DFT results

* Na2ZnSn2S6 [Fdd2], Hg substituting for Na, 1 in 8: hybrid DFT (HSE06) substitution energy E_sub 3.02 eV